* perovskite BaSnO3, (001) film at -2% biaxial strain, space group I4/mcm: DFT (LDA) (remark: not checked against measurements) strain energy with respect to the stress-free structure 52.5 meV per formula unit, mean in-plane stress σ_∥ (tension positive) -6.4 GPa
* rock-salt MgO with 2 Be for Mg in 16 formula units, one quasi-random cell, (001) film clamped to the lattice of NbN, space group P1: r2SCAN+rVV10 (remark: not checked against measurements) strain energy with respect to the stress-free structure 80.4 meV per formula unit, mean in-plane stress σ_∥ (tension positive) 10.4 GPa, imposed biaxial strain (positive values are tensile) 5.67 %
* anatase TiO₂:Si (1 Si_Ti per 8 f.u.), (001) layer biaxially strained by +2%, P-42m space group: DFT-PBEsol (remark: not checked against measurements) strain energy with respect to the stress-free structure 24.8 meV per formula unit, mean in-plane stress σ_∥ (tension positive) 6.0 GPa
* rutile-type TiO₂, P1 phase, epitaxially strained in the (101) plane to match WO₂: DFT (LDA) (remark: not checked against measurements) strain energy with respect to the stress-free structure 149.9 meV per formula unit, mean in-plane stress σ_∥ (tension positive) 12.8 GPa, in-plane strain imposed via the basal lattice parameter (positive = tensile) 6.77 %, in-plane epitaxial strain applied through c (positive for tension) -5.62 %
* RP-type layered perovskite Sr₂TiO₄, (001) layer biaxially strained by 0%, I4/mmm space group: DFT-PBEsol (remark: not checked against measurements) strain energy with respect to the stress-free structure 0.0 meV per formula unit, mean in-plane stress σ_∥ (tension positive) 0.0 GPa
* TiO₂ in the rutile structure with Al on 1 of the Ti sites and F on 1 of the O sites in 8 formula units, film orientation: (001), biaxial strain: +2%, space group: Cm, configuration: lowest in energy found: r2SCAN+rVV10 (remark: not checked against measurements) strain energy with respect to the stress-free structure 25.3 meV per formula unit, mean in-plane stress σ_∥ (tension positive) 6.2 GPa
* Ba-substituted perovskite SrTiO₃ (1 Ba on Sr sites per 4 formula units), Pm phase, (001) thin film with 0% in-plane biaxial strain: DFT-PBEsol (remark: not checked against measurements; for one orientation of the dopants) strain energy with respect to the stress-free structure 0.1 meV per formula unit, mean in-plane stress σ_∥ (tension positive) -0.1 GPa
* SrHfO₃ (perovskite), film orientation (001), biaxial strain +2%, space group Pnma (No. 62): DFT (LDA) (remark: not checked against measurements) strain energy with respect to the stress-free structure 55.0 meV per formula unit, mean in-plane stress σ_∥ (tension positive) 6.8 GPa
* Al-doped rutile TiO₂ with 2 Al replacing Ti and 1 O vacancy per 8 formula units, lowest arrangement found, (110) film strained 50% of the way to the lattice of MoO2, space group Cm: r2SCAN+rVV10 (remark: not checked against measurements) strain energy with respect to the stress-free structure 51.9 meV per formula unit, mean in-plane stress σ_∥ (tension positive) 0.9 GPa, in-plane strain imposed via the basal lattice parameter (positive = tensile) 3.47 %, in-plane epitaxial strain applied through c (positive for tension) -2.93 %
* rutile-type TiO₂, (111) film, in-plane lattice fixed 50% of the way from stress-free to that of IrO₂, C2/m structure: DFT-PBEsol (remark: not checked against measurements) strain energy with respect to the stress-free structure 7.4 meV per formula unit, mean in-plane stress σ_∥ (tension positive) -1.2 GPa, in-plane strain imposed via the basal lattice parameter (positive = tensile) -1.31 %, in-plane epitaxial strain applied through c (positive for tension) 3.66 %
* perovskite BaTiO3, (001) film at +1% biaxial strain, space group Amm2: DFT-PBEsol (remark: not checked against measurements) strain energy with respect to the stress-free structure 3.9 meV per formula unit, mean in-plane stress σ_∥ (tension positive) 1.0 GPa
* TiO₂ in the rutile structure with Sn occupying 1 of the Ti sites in 8 formula units, (110) layer biaxially strained by -2%, C2/m space group: r2SCAN+rVV10 (remark: not checked against measurements) strain energy with respect to the stress-free structure 44.1 meV per formula unit, mean in-plane stress σ_∥ (tension positive) -12.0 GPa
* Ga-doped rutile TiO₂ with 2 Ga replacing Ti and 1 O vacancy per 8 formula units, lowest-energy config. found, fully strained (110) epi film on RuO₂, SG P1: r2SCAN+rVV10 (remark: not checked against measurements; for one orientation of the dopants) strain energy with respect to the stress-free structure 61.4 meV per formula unit, mean in-plane stress σ_∥ (tension positive) 3.1 GPa, in-plane strain imposed via the basal lattice parameter (positive = tensile) -2.50 %, in-plane epitaxial strain applied through c (positive for tension) 4.45 %
* Ruddlesden-Popper Ca3Ti2O7, (001) film at -2% biaxial strain, space group Cmc21: r2SCAN+rVV10 (remark: not checked against measurements) strain energy with respect to the stress-free structure 80.1 meV per formula unit, mean in-plane stress σ_∥ (tension positive) -4.4 GPa
* TiO₂ in the rutile structure with Hf occupying 1 of the Ti sites in 8 formula units, (001) layer biaxially strained by 0%, C2/m space group: DFT-PBEsol (remark: not checked against measurements) strain energy with respect to the stress-free structure 0.0 meV per formula unit, mean in-plane stress σ_∥ (tension positive) 0.0 GPa
* LaLuO₃ (perovskite), (001) layer biaxially strained by +3%, P21/m space group: r2SCAN+rVV10 (remark: not checked against measurements) strain energy with respect to the stress-free structure 103.0 meV per formula unit, mean in-plane stress σ_∥ (tension positive) 7.5 GPa